Simulation summary

| formula | symmetry | case | functional | maximum host-atom displacement Δr_max [angstrom] |
|---|---|---|---|---|
| zirconium titanium silicide (ZrTiSi4) | F222, #22 | neutral B interstitial, 36-site supercell | DFT (PBEsol) | 0.360 |